Computed values

| compound | symmetry | method | calculated band gap [eV] |
|---|---|---|---|
| Nb3Ta4 | P6/mmm, No. 191 | HSE | 0.00 |
| Be2STe | I-42d | evGW0@r²SCAN | 3.53 |